DFT results

We ran HSE06 hybrid DFT on a regular Si-Si bond with added OH near the interface of SiO2 on Si(001) (model 2) (1.9 Å into the Si from interface 1) (remark: one site in one model; a lower structure may be missing; not checked against measurements) and found that its binding energy (positive if bound) relative to a free OH radical (charge +1 before and after) is 5.67 eV, its binding energy (positive if bound) relative to a free OH radical (Fermi level at the VBM of Si) is 4.33 eV, its binding energy (positive if bound) relative to a free OH radical (Fermi level at mid-gap of Si) is 3.77 eV and its binding energy (positive if bound) relative to a free OH radical (Fermi level at the CBM of Si) is 3.21 eV.